Computed values

PBEsol gives La₈Ir₃RhAu₃ (space group R-3m) a mean density of states in a window of roughly ±0.4 eV centred on E_F of 0.568 states/eV per atom.